Computed values

K6AlO3 (P-1) was studied in r2SCAN, where its ⟨ε2^inter⟩ (λ = 800–2500 nm) equals 6.2, its mean absorption cross section per unit volume of a small sphere in water at wavelengths from 700 to 1350 nm equals 66.3 μm² per μm³ and its mean absorption cross section per unit volume of a small sphere in water at wavelengths from 400 to 700 nm equals 6.2 μm² per μm³.
Within r2SCAN, ordered In0.75Al0.25P (I-42m) is found to have a K0 of 74 GPa.
Within r2SCAN, from the Fermi surface, Ho2CuGe3 (P3m1) is found to have an average plasma frequency ωp of 4.33 eV.
Within HSE06, PrCd3P3 (P63/mmc) (remark: 4f levels left out) is found to have a calculated bandgap of 0.98 eV.
Within r2SCAN, MgVN2 (P2/c) is found to have a crystallographic density Dx of 4.56 g/cm^3, an energy above the convex hull of competing phases of 28 meV per atom and an E_coh of 5.17 eV/atom.
Ba2HgF6 (P-3m1) was studied in r2SCAN0, where its calculated Eg (direct) equals 6.39 eV, its crystallographic density Dx equals 6.69 g/cm^3 and its energy above the convex hull of competing phases equals 55 meV per atom.
Within r2SCAN, Pt3B2S6 (P6/m) is found to have a modulus of elasticity in shear of 13 GPa and an E of 34 GPa.
Within vdW-DF3-opt2, GaSiAsSe (R3m) is found to have an exfoliation energy (E_exf) of 16.6 meV/Å^2.
Within r2SCAN+rVV10, TlAlSe3 (Cc) is found to have a mean atomic volume of 27.6 Å^3/atom.
LaBiO4 (C2/c) was studied in r2SCAN+rVV10, where its K0 equals 131 GPa.
Within r2SCAN, Sc2RhIn (P4/mmm) is found to have a K0 of 94 GPa.
Within r2SCAN, LiGaTi2O6 (C2/m) is found to have a formation energy from the elements of -2.74 eV/atom.